Simulation summary

r2SCAN meta-GGA run on Ti3ZnN (P63/mmc) finished: ε′(633 nm) = 5.2, imaginary part of the relative permittivity at 633 nm = 26
r2SCAN meta-GGA run on Mg8Ni4B (magnesium nickel boride) (Fd-3m, no. 227) finished: ε′(633 nm) = -11, imaginary part of the relative permittivity at 633 nm = 27
r2SCAN meta-GGA run on Fe5NiRh2 (I4/mmm) finished: ε′(633 nm) = 1.7, imaginary part of the relative permittivity at 633 nm = 21
r2SCAN meta-GGA run on Rh2CuGe (rhodium copper germanide) (P4/mmm, no. 123) finished: ε′(633 nm) = 3.6, imaginary part of the relative permittivity at 633 nm = 20
r2SCAN meta-GGA run on Sc-Cu-Ga compound Sc4Cu2Ga5 (P2/m, no. 10) finished: ε′(633 nm) = -1.6, imaginary part of the relative permittivity at 633 nm = 16
r2SCAN meta-GGA run on Sr-Ca-Pt compound Sr3Ca2Pt2 (C2/m, no. 12) finished: ε′(633 nm) = -7.6, imaginary part of the relative permittivity at 633 nm = 9.9
r2SCAN meta-GGA run on La-Cu-Al compound La3CuAl (C2/m, no. 12) finished: ε′(633 nm) = -6.6, imaginary part of the relative permittivity at 633 nm = 21
r2SCAN meta-GGA run on La-Ag-Au compound La5Ag2Au5 (C2/m, no. 12) finished: ε′(633 nm) = -8.7, imaginary part of the relative permittivity at 633 nm = 12
r2SCAN meta-GGA run on SrRuOsP2 (strontium ruthenium osmium phosphide) (I-4m2, no. 119) finished: ε′(633 nm) = 5.2, imaginary part of the relative permittivity at 633 nm = 13
r2SCAN meta-GGA run on W-Pd-Zn compound WPd6Zn (P4/mmm, no. 123) finished: ε′(633 nm) = 5.8, imaginary part of the relative permittivity at 633 nm = 40
r2SCAN meta-GGA run on Sr-Ca-Ga-Al compound SrCaGa2Al2 (P-3m1, no. 164) finished: ε′(633 nm) = -1.9, imaginary part of the relative permittivity at 633 nm = 18
r2SCAN meta-GGA run on SmAg2Si2 (samarium silver silicide) (I4/mmm, no. 139) finished: ε′(633 nm) = 0.35, imaginary part of the relative permittivity at 633 nm = 15
r2SCAN meta-GGA run on Zr-Ni-Al compound ZrNiAl3 (Pnma, no. 62) finished: ε′(633 nm) = 4.3, imaginary part of the relative permittivity at 633 nm = 22
r2SCAN meta-GGA run on Ir2VSi (iridium vanadium silicide) (P4/mmm, no. 123) finished: ε′(633 nm) = 20, imaginary part of the relative permittivity at 633 nm = 20
r2SCAN meta-GGA run on Sr2RhAu3Ge4 (P-4m2) finished: ε′(633 nm) = -7.6, imaginary part of the relative permittivity at 633 nm = 11
r2SCAN meta-GGA run on ScTiZn2 (Fm-3m) finished: ε′(633 nm) = -1.3, imaginary part of the relative permittivity at 633 nm = 14